First-principles data

Na6Au2Ga (space group R-3m), 197Au Mössbauer spectrum
functional: r2SCAN meta-GGA
quadrupole splitting (Au): -0.47 mm/s
field gradient Vzz (Au): -4.44 ×10²¹ V/m²
field gradient's asymmetry (Au): 0.00

La3Cu3Au (space group Imm2, no. 44), 197Au Mössbauer resonance
functional: r2SCAN meta-GGA
quadrupole splitting (Au): 3.25 mm/s
field gradient Vzz (Au): 29.8 ×10²¹ V/m²
field gradient's asymmetry (Au): 0.40

La2PtAu (space group Amm2, no. 38), 197Au Mössbauer resonance
functional: r2SCAN meta-GGA
quadrupole splitting (Au): 1.86 mm/s
field gradient Vzz (Au): 17.3 ×10²¹ V/m²
field gradient's asymmetry (Au): 0.28

Sr2AuGe (space group P21/m, no. 11), 197Au Mössbauer resonance
functional: r2SCAN meta-GGA
quadrupole splitting (Au): 4.82 mm/s
field gradient Vzz (Au): 41.5 ×10²¹ V/m²
field gradient's asymmetry (Au): 0.77

Ba8PdAg2Au (space group P2/m), 197Au Mössbauer spectrum
functional: r2SCAN meta-GGA
quadrupole splitting (Au): 0.45 mm/s
field gradient Vzz (Au): 4.08 ×10²¹ V/m²
field gradient's asymmetry (Au): 0.54

Ti2MoIr (space group P4/mmm, no. 123), 193Ir Mössbauer resonance
functional: r2SCAN meta-GGA
quadrupole splitting (Ir): 3.76 mm/s
field gradient Vzz (Ir): 24.4 ×10²¹ V/m²
field gradient's asymmetry (Ir): 0.00

Ba5IrAu2 (space group C2/c, no. 15), 197Au Mössbauer resonance
functional: r2SCAN meta-GGA
quadrupole splitting (Au): -1.15 mm/s
field gradient Vzz (Au): -10.1 ×10²¹ V/m²
field gradient's asymmetry (Au): 0.68

Ba6IrPd2Au (space group R3), 197Au Mössbauer spectrum
functional: r2SCAN meta-GGA
quadrupole splitting (Au): -0.85 mm/s
field gradient Vzz (Au): -8.03 ×10²¹ V/m²
field gradient's asymmetry (Au): 0.00

YIrGa5 (space group P4/mmm), 193Ir Mössbauer spectrum
functional: r2SCAN meta-GGA
quadrupole splitting (Ir): 0.76 mm/s
field gradient Vzz (Ir): 4.92 ×10²¹ V/m²
field gradient's asymmetry (Ir): 0.00

LaPtAu (space group Imm2, no. 44), 197Au Mössbauer resonance
functional: r2SCAN meta-GGA
quadrupole splitting (Au): 3.29 mm/s
field gradient Vzz (Au): 27.7 ×10²¹ V/m²
field gradient's asymmetry (Au): 0.88

PtIrO4 (space group P2/m, no. 10), 193Ir Mössbauer resonance
functional: r2SCAN meta-GGA
quadrupole splitting (Ir): 2.31 mm/s
field gradient Vzz (Ir): 13.1 ×10²¹ V/m²
field gradient's asymmetry (Ir): 0.98

Tb3Ir4Ge13 (space group Pm-3n, no. 223), 193Ir Mössbauer resonance
functional: r2SCAN meta-GGA
quadrupole splitting (Ir): 0.96 mm/s
field gradient Vzz (Ir): 6.25 ×10²¹ V/m²
field gradient's asymmetry (Ir): 0.00

ScTi2AuN (space group P4/mmm, no. 123), 197Au Mössbauer resonance
functional: r2SCAN meta-GGA
quadrupole splitting (Au): -0.29 mm/s
field gradient Vzz (Au): -2.72 ×10²¹ V/m²
field gradient's asymmetry (Au): 0.28

AuIBr (space group P-1, no. 2), 197Au Mössbauer resonance
functional: r2SCAN+rVV10
quadrupole splitting (Au): 1.40 mm/s
field gradient Vzz (Au): 12.0 ×10²¹ V/m²
field gradient's asymmetry (Au): 0.78

Y3Au2Al3 (space group P-62m, no. 189), 197Au Mössbauer resonance
functional: r2SCAN meta-GGA
quadrupole splitting (Au): 1.37 mm/s
field gradient Vzz (Au): 12.9 ×10²¹ V/m²
field gradient's asymmetry (Au): 0.00

Ti4AuIn (space group Cmmm, no. 65), 197Au Mössbauer resonance
functional: r2SCAN meta-GGA
quadrupole splitting (Au): -3.22 mm/s
field gradient Vzz (Au): -30.3 ×10²¹ V/m²
field gradient's asymmetry (Au): 0.00

BaAuAlGe2 (space group I4mm), 197Au Mössbauer spectrum
functional: r2SCAN meta-GGA
quadrupole splitting (Au): -0.77 mm/s
field gradient Vzz (Au): -7.25 ×10²¹ V/m²
field gradient's asymmetry (Au): 0.00

CaIrF6·2H2O (space group P21/c, no. 14), 193Ir Mössbauer resonance
functional: r2SCAN meta-GGA
quadrupole splitting (Ir): -6.65 mm/s
field gradient Vzz (Ir): -43.1 ×10²¹ V/m²
field gradient's asymmetry (Ir): 0.01

DyIrGe (space group Pnma, no. 62), 193Ir Mössbauer resonance
functional: r2SCAN meta-GGA
quadrupole splitting (Ir): 2.42 mm/s
field gradient Vzz (Ir): 14.0 ×10²¹ V/m²
field gradient's asymmetry (Ir): 0.89

Y2PtAu (space group P21/m, no. 11), 197Au Mössbauer resonance
functional: r2SCAN meta-GGA
quadrupole splitting (Au): 1.91 mm/s
field gradient Vzz (Au): 16.3 ×10²¹ V/m²
field gradient's asymmetry (Au): 0.82

IrAgZn2 (space group P4/mmm, no. 123), 193Ir Mössbauer resonance
functional: r2SCAN meta-GGA
quadrupole splitting (Ir): 2.76 mm/s
field gradient Vzz (Ir): 17.9 ×10²¹ V/m²
field gradient's asymmetry (Ir): 0.00

ScIrZn2 (space group I4/mmm, no. 139), 193Ir Mössbauer resonance
functional: r2SCAN meta-GGA
quadrupole splitting (Ir): -0.24 mm/s
field gradient Vzz (Ir): -1.58 ×10²¹ V/m²
field gradient's asymmetry (Ir): 0.00

PtAuGa4 (space group P4/mmm), 197Au Mössbauer spectrum
functional: r2SCAN meta-GGA
quadrupole splitting (Au): -0.38 mm/s
field gradient Vzz (Au): -3.58 ×10²¹ V/m²
field gradient's asymmetry (Au): 0.00

KAu(IO3)4 (space group P1, no. 1), 197Au Mössbauer resonance
functional: r2SCAN meta-GGA
quadrupole splitting (Au): 1.45 mm/s
field gradient Vzz (Au): 13.6 ×10²¹ V/m²
field gradient's asymmetry (Au): 0.18

CuAuO2 (space group I4122, no. 98), 197Au Mössbauer resonance
functional: r2SCAN meta-GGA
quadrupole splitting (Au): 2.78 mm/s
field gradient Vzz (Au): 25.6 ×10²¹ V/m²
field gradient's asymmetry (Au): 0.40

Sm3Au3Bi4 (space group I-43d), 197Au Mössbauer spectrum
functional: r2SCAN+rVV10
quadrupole splitting (Au): -0.03 mm/s
field gradient Vzz (Au): -0.33 ×10²¹ V/m²
field gradient's asymmetry (Au): 0.00

Ti2VAuN (space group P4/mmm, no. 123), 197Au Mössbauer resonance
functional: r2SCAN meta-GGA
quadrupole splitting (Au): -0.16 mm/s
field gradient Vzz (Au): -1.52 ×10²¹ V/m²
field gradient's asymmetry (Au): 0.00

La2AuGa3 (space group Pmm2, no. 25), 197Au Mössbauer resonance
functional: r2SCAN meta-GGA
quadrupole splitting (Au): 4.52 mm/s
field gradient Vzz (Au): 42.0 ×10²¹ V/m²
field gradient's asymmetry (Au): 0.29

BaAuInGa2 (space group Imm2, no. 44), 197Au Mössbauer resonance
functional: r2SCAN meta-GGA
quadrupole splitting (Au): -0.83 mm/s
field gradient Vzz (Au): -7.80 ×10²¹ V/m²
field gradient's asymmetry (Au): 0.13

ScIr4CuGa2 (space group P4/mmm, no. 123), 193Ir Mössbauer resonance
functional: r2SCAN meta-GGA
quadrupole splitting (Ir): -0.72 mm/s
field gradient Vzz (Ir): -4.47 ×10²¹ V/m²
field gradient's asymmetry (Ir): 0.55

CaYAuGa (space group P4mm), 197Au Mössbauer spectrum
functional: r2SCAN meta-GGA
quadrupole splitting (Au): -0.36 mm/s
field gradient Vzz (Au): -3.38 ×10²¹ V/m²
field gradient's asymmetry (Au): 0.00

BaCu5AuP2 (space group P4/mmm, no. 123), 197Au Mössbauer resonance
functional: r2SCAN meta-GGA
quadrupole splitting (Au): 0.51 mm/s
field gradient Vzz (Au): 4.78 ×10²¹ V/m²
field gradient's asymmetry (Au): 0.00